Computed values

Calculations on Ag$_{3}$Sn (100) (I4/mmm) (6.3 Å film) with LDA (remark: doubtful: it includes the strain energy of another functional's geometry) yield a surface energy of 1.05 J/m2. Calculations on the Ga$_{\mathrm{P}}^{0}$ defect (next to 4 Ga) in InGa$_{2}$P$_{3}$ (Pmn2$_{1}$) (24-atom cell) with HSE06 (remark: doubtful: the moment doesn't fit the electron count, so bands are partly filled on this k-mesh) yield a theoretical widest gap near the Fermi level of 0.800 eV, a theoretical gap between filled and empty levels of 0.000 eV, a net spin moment of the cell of 0.999 μB and a largest spin moment on one atom of 0.171 μB. Calculations on the (001) surface of SrN (C2/m) (13.3 Å film) with SevenNet-0 (machine-learned potential) yield a surface energy of 0.32 J/m2. With r2SCAN, we obtain for RuCuO$_{4}$ (001) (P2$_{1}$/c) (10.3 Å film) a surface energy of 0.91 J/m2. Calculations on the V$_{\mathrm{Pd}}^{0}$ defect (next to 10 Pd and 2 Pt) in Pt$_{2}$Pd$_{7}$ (P$\bar{3}$1m) (27-atom cell, Pd-rich) with r2SCAN yield a defect formation energy of 1.19 eV. Calculations on the V$_{\mathrm{Rb}}^{0}$ defect in CsRbK$_{2}$OI$_{2}$ (I4mm) (35-atom cell) with HLE16 yield a theoretical widest gap near the Fermi level of 3.071 eV and a theoretical gap between filled and empty levels of 0.000 eV. With r2SCAN, we obtain for Fe$_{2}$IrRh$_{6}$ (100) (C2/m) (12.4 Å film) a net moment of 0.88 μB/atom. Calculations on the (100) surface of Fe2Pd8Sb (C2/m) (13.3 Å film) with HSE06 yield a work function of 4.26 eV.